We ran r2SCAN+U on Pb2MnTeO6 [R3] and found that its shear elastic modulus is 34 GPa and its Young's modulus is 92 GPa.
When HfZrSe2 [P-6m2] is calculated with r²SCAN, the net spin moment is 0.00 μB per atom.
We ran r²SCAN on the (1 1 1) surface of Fe8Co7Ni [P4/mmm] and found that its γ_surf is 2.62 J/m^2.
When Pa2Fe3Co [Cm] is calculated with r²SCAN (remark: the magnetic order is undecided), the net spin moment is 0.00 μB per atom.